Computed values

[PBEsol ΔSCF on r²SCAN+rVV10 geometries] pristine Pt(111), surface Pt atom (bonded to H and 9 Pt, and to Si of the adsorbate; 0.2 Å above the adsorbate-free surface's top heavy atom) beside reacted SiH2I2 (split into SiH (on Pt), H (on Pt) and 2 × I (on Pt)), coverage 0.94 per nm² (remark: its lab check passed, but had no case like this; other products may be lower): core-level Pt 4f7/2 binding energy (from the Fermi level, calibrated to one measured line) = 71.59 eV, core-level Pt 4f7/2 binding-energy shift (relative to the substrate's own line) = 0.53 eV